According to r2SCAN+U, Ca3 Fe4 O24 V6(001) surface (space group P-1) (top layer FeO2, then V) has a height of occupied surface states above the valence-band maximum (VBM) of 0.49 eV and a scalar surface stress ½ Tr f (positive if tensile) of -0.5 N/m.
According to r2SCAN, La4 O4 Se3(100) surface (space group Amm2) (top layer half a plane of LaOSe, then LaO) has a height of occupied surface states above the valence-band maximum (VBM) of 0.19 eV, a depth of empty surface states below the conduction band minimum of 0.17 eV and a scalar surface stress ½ Tr f (positive if tensile) of 0.1 N/m.
According to r2SCAN+rVV10, ordered MgTe0.5S0.5(101) surface (space group I-42d) (top layer half a plane of Mg, then Te) has a height of occupied surface states above the valence-band maximum (VBM) of 0.12 eV, a depth of empty surface states below the conduction band minimum of 0.31 eV and a scalar surface stress ½ Tr f (positive if tensile) of 1.1 N/m.
At the r2SCAN level, KVO2(SO4)·3H2O(100) surface (space group P21) (top layer O, then H, 2 O and S) shows a height of occupied surface states above the valence-band maximum (VBM) of 0.60 eV and a scalar surface stress ½ Tr f (positive if tensile) of 0.4 N/m.
At the r2SCAN+rVV10 level, the (100) surface of CuAlSe2 (space group P42/m) (ending in half a plane of Cu over Se) shows a height of occupied surface states above the valence-band maximum (VBM) of 0.10 eV and a scalar surface stress ½ Tr f (positive if tensile) of 0.1 N/m.
According to r2SCAN, In1 K1 O7 P2(001) surface (space group P21/c) (top layer half a plane of O, then O) has a height of occupied surface states above the valence-band maximum (VBM) of 0.38 eV, a depth of empty surface states below the conduction band minimum of 0.55 eV and a scalar surface stress ½ Tr f (positive if tensile) of 0.8 N/m.
According to r2SCAN, beta-MgSO4(021) surface (top layer 0.5 O (out of MgSO2), then half a plane of O, half a plane of O, MgSO1.5 (out of MgSO2) and O) has a height of occupied surface states above the valence-band maximum (VBM) of 0.33 eV, a depth of empty surface states below the conduction band minimum of 0.31 eV and a scalar surface stress ½ Tr f (positive if tensile) of 1.5 N/m.
At the r2SCAN level, As1 Ca2 O12 W2 Y1(116) surface (space group I41/a) (top layer O, then O, O and O) shows a height of occupied surface states above the valence-band maximum (VBM) of 0.46 eV and a scalar surface stress ½ Tr f (positive if tensile) of 1.6 N/m.